| compound | symmetry | case | functional | remark | result |
|---|---|---|---|---|---|
| baddeleyite-type HfO2 | - | H at an interstitial site next to In at the Hf position (H_i–In_Hf), total magnetic moment 0 μB for q = 0 and 1 μB for q = -1 | DFT-r2SCAN | one charge is never the lowest (negative U); one charge would lose its carrier to a band; this method missed its lab check | (0/−) thermodynamic transition level above the valence band edge 4.74 eV; (0/−) thermodynamic transition level below the conduction band edge -0.16 eV |
| stibnite Sb2S3 | - | Ta at the Sb position (Ta_Sb), 4c Wyckoff site, 5 S neighbors, mean distance 2.70 Å | DD-RSH-CAM | a lower state may be missing; spin-orbit coupling matters here, and is left out; less sure for a partly filled d or f shell | (2+/+) thermodynamic transition level above the valence band edge 1.31 eV; (2+/+) thermodynamic transition level below the conduction band edge 0.50 eV; (+/−) thermodynamic transition level above the valence band edge 1.46 eV; (+/−) thermodynamic transition level below the conduction band edge 0.35 eV |
| Al2SbAs | P-4m2 | Ag on Al's site, an ordered alloy | r²SCAN+rVV10 with HSE06 band edges | spin-orbit coupling matters here, and is left out; less sure for a partly filled d or f shell; a charge may not be stable | (−/2−) thermodynamic transition level above the valence band edge 1.09 eV; (−/2−) thermodynamic transition level below the conduction band edge 0.24 eV |
| Ni interstitial in a-GeS2 | - | average of the lowest-energy sites of the cells | DFT-r2SCAN | not checked against measurements; a learned potential made the glass; the guest binds to a flaw of the glass in some cells | (0/−) thermodynamic transition level above the valence band edge 1.23 eV |
| 4H-SiC | P63mc | B on C's site next to S on C's site, in its lowest form at each charge | DFT-HSE06 | not checked against measurements | (0/−) thermodynamic transition level above the valence band edge 3.01 eV; pressure coefficient of the (0/-1) transition level relative to the valence band maximum 7 meV/GPa; rate of change with pressure of EC − ET for the (0/-1) level -4 meV/GPa |
| ferroelectric LiTaO3 | - | Ag at the Ta position (Ag_Ta) | DFT-HSE06 | less sure for a partly filled d or f shell; the host's gap is unsure | (2−/3−) thermodynamic transition level above the valence band edge 2.52 eV; (2−/3−) thermodynamic transition level below the conduction band edge 2.91 eV; (3−/4−) thermodynamic transition level above the valence band edge 3.27 eV; (3−/4−) thermodynamic transition level below the conduction band edge 2.16 eV |
| Zn on W's site in free-standing monolayer 2H-WSe2 | - | - | DFT-HSE06 | a charge is only barely stable; such values missed their lab check | (+/0) thermodynamic transition level above the valence band edge 0.14 eV; (+/0) thermodynamic transition level below the conduction band edge 1.94 eV; absolute (+1/0) transition level (vacuum level = 0) -5.33 eV |
| Al7BN8 | Cm | Ir on Al's site, an ordered alloy, on the 4b site with 4 N neighbours at a mean 1.90 Å | DD-RSH-CAM | spin-orbit coupling matters here, and is left out; less sure for a partly filled d or f shell | (3+/2+) thermodynamic transition level above the valence band edge 0.71 eV; (3+/2+) thermodynamic transition level below the conduction band edge 5.18 eV; (2+/+) thermodynamic transition level above the valence band edge 2.18 eV; (2+/+) thermodynamic transition level below the conduction band edge 3.72 eV; (+/0) thermodynamic transition level above the valence band edge 2.59 eV; (+/0) thermodynamic transition level below the conduction band edge 3.30 eV |
| Aurivillius-phase strontium bismuth tantalum oxide | #36 | substitutional iridium impurity at the bismuth site | DFT-HSE06 | spin-orbit coupling matters here, and is left out; less sure for a partly filled d or f shell; an unsure finite-size correction; the carriers may be the host's own; a charge may not be stable; the host's gap is unsure | (6+/4+) thermodynamic transition level above the valence band edge 0.54 eV; (6+/4+) thermodynamic transition level below the conduction band edge 3.21 eV |
| Mg3CdTe4 (magnesium cadmium telluride) | P-43m | Ag at the Mg position (Ag_Mg), atomically ordered alloy | DD-RSH-CAM | spin-orbit coupling matters here, and is left out; less sure for a partly filled d or f shell; this method missed its lab check | (+/0) thermodynamic transition level above the valence band edge 0.37 eV; (+/0) thermodynamic transition level below the conduction band edge 2.99 eV; (0/−) thermodynamic transition level above the valence band edge 0.73 eV; (0/−) thermodynamic transition level below the conduction band edge 2.63 eV |
| cristobalite-like GeSe2 | I-42d | N at an interstitial site (N_i) | DFT-HSE06 | a lower state may be missing; the host's gap may be too narrow; this method missed its lab check | (+/0) thermodynamic transition level above the valence band edge 0.91 eV; (+/0) thermodynamic transition level below the conduction band edge 1.53 eV; (0/−) thermodynamic transition level above the valence band edge 1.43 eV; (0/−) thermodynamic transition level below the conduction band edge 1.02 eV |
| monoclinic ZrO2 | - | Ge at the Zr position next to Ge at the Zr position (Ge_Zr–Ge_Zr), minimum-energy configuration at every charge state | DFT-HSE06 | not checked against measurements | (0/2−) thermodynamic transition level above the valence band edge 3.79 eV; pressure coefficient of the (0/-2) transition level relative to the valence band maximum 27 meV/GPa; rate of change with pressure of EC − ET for the (0/-2) level -31 meV/GPa |
| cubic Y2O3 | - | missing Y atom (V_Y), Y sublattice position coordinated by 6 O atoms, mean separation 2.28 Å, total spin magnetization 0 μB (charge state -1), 1 μB (charge state -2), metastable state of the -2 defect | HISS | one charge is never the lowest (negative U); this method missed its lab check | (−/2−) thermodynamic transition level above the valence band edge 2.38 eV; (−/2−) thermodynamic transition level below the conduction band edge 4.04 eV |
| α-Al2O3 | R-3c | Ca on Al's site next to Zn on Al's site, in its lowest form at each charge | DFT-r2SCAN | the pair may not be bound; its two charges lie on unlike sites or axes; not checked against measurements | (−/2−) thermodynamic transition level above the valence band edge 1.42 eV; pressure coefficient of the (-1/-2) transition level relative to the valence band maximum 19 meV/GPa; rate of change with pressure of EC − ET for the (-1/-2) level 30 meV/GPa |
| orthorhombic PbZrO3 | - | Al at the Pb position (Al_Pb), 4h Wyckoff site, 8 O neighbours, mean distance 2.73 Å | DFT-HSE06 | the host's gap is unsure; not checked against measurements | (+/−) thermodynamic transition level above the valence band edge 3.27 eV; (+/−) thermodynamic transition level below the conduction band edge 0.65 eV |
| C | Fd-3m | Au on a lattice site (Au_C), total magnetic moment 1 μB for q = +2 and 2 μB for q = +1 | DFT-HSE06 | the spin is unsure | (2+/+) thermodynamic transition level above the valence band edge 0.61 eV; (2+/+) thermodynamic transition level below the conduction band edge 4.69 eV |
| alpha-GaN | - | P at the N position next to Ca at the Ga position (P_N–Ca_Ga), N↑ − N↓ equivalent to 0 μB at q = +3 and 1 μB at q = +2, higher-lying local minimum at q = +2 | HISS | it has rearranged away from the named sites; one charge is never the lowest (negative U); the same atoms are lower as another defect; this method missed its lab check | (3+/2+) thermodynamic transition level above the valence band edge 1.14 eV; (3+/2+) thermodynamic transition level below the conduction band edge 2.92 eV |
| α-AlF3 | - | Ar at an interstitial site (Ar_i) | DFT-HSE06 | a lower state may be missing; the carriers may be the host's own; a charge may not be stable; the host's gap may be too narrow; this method missed its lab check | (+/0) thermodynamic transition level above the valence band edge 1.16 eV; (+/0) thermodynamic transition level below the conduction band edge 9.39 eV |
| ferroelectric LiNbO3 | R3c | Co at the Nb position (Co_Nb) | DFT-HSE06 | less sure for a partly filled d or f shell; an unsure finite-size correction; the carriers may be the host's own; a charge may not be stable; the host's gap is unsure; this method missed its lab check | (6+/5+) thermodynamic transition level above the valence band edge 0.47 eV; (6+/5+) thermodynamic transition level below the conduction band edge 4.66 eV |
| an extra Mo atom in amorphous Ge2As3Se5 | - | mean over cells' lowest sites | PBEsol on r²SCAN geometries | not checked against measurements; a learned potential made the glass; the guest binds to a flaw of the glass in some cells; this method may prefer other sites; inside a band | (3+/0) thermodynamic transition level above the valence band edge -0.06 eV |
| rutile SnO2 | P42/mnm | Nb on Sn's site next to a vacancy of Sn, in its lowest form at each charge | DD-r²SCAN | not checked against measurements | (2−/3−) thermodynamic transition level above the valence band edge 2.82 eV; pressure coefficient of the (-2/-3) transition level relative to the valence band maximum 7 meV/GPa; rate of change with pressure of EC − ET for the (-2/-3) level 47 meV/GPa |
| an extra Ir atom in amorphous AlN | - | mean over cells' lowest sites | DFT-r2SCAN | not checked against measurements; a learned potential made the glass; charge or spin leaves the guest in some cells; inside a band | (3+/2+) thermodynamic transition level above the valence band edge -0.16 eV |
| zinc-blende ZnS | F-43m | Pb at the Zn position (Pb_Zn), total magnetic moment 0 μB for q = +2 and 1 μB for q = +1 | DFT-r2SCAN | this method missed its lab check | (2+/+) thermodynamic transition level above the valence band edge 0.12 eV; (2+/+) thermodynamic transition level below the conduction band edge 2.59 eV |
| Fe adatom on a freestanding h-BN monolayer | - | - | rev-vdW-DF2 | such values missed their lab check | (+/0) thermodynamic transition level above the valence band edge 0.78 eV; absolute (+1/0) transition level (vacuum level = 0) -5.19 eV; (0/−) thermodynamic transition level above the valence band edge 3.90 eV; absolute (0/-1) transition level (vacuum level = 0) -2.08 eV |